Computed values

tetragonal CTe2 (P42/mnm, tetragonal) was studied in rVV10, where its computed minimum direct band gap equals 1.310 eV.

triclinic Ge8H24N6NiO4 (P-1, triclinic) was studied in LDA+U (remark: doubtful), where its harmonic mean of the directional hole effective masses equals 2.560 m₀.

monoclinic HfV2SnS8 (P2/m, monoclinic) was studied in optB86b-vdW, where its N(E) within ~0.4 eV of E_F equals 0.549 states/eV per atom, its spin polarization near the Fermi level equals 66.10 % and its maximum site-projected spin moment equals 1.105 μ_B.

tetragonal ScVFe2C (P4/mmm, tetragonal) was studied in PET-OMat-S (machine-learned potential), where its C44 equals 42.18 GPa, its Poisson's ratio (Voigt–Reuss–Hill average) equals 0.310, its polycrystalline longitudinal sound velocity equals 6.177 km s⁻¹, its isotropic aggregate V_S equals 3.241 km s⁻¹ and its Debye characteristic temperature from elastic data equals 471.2 K.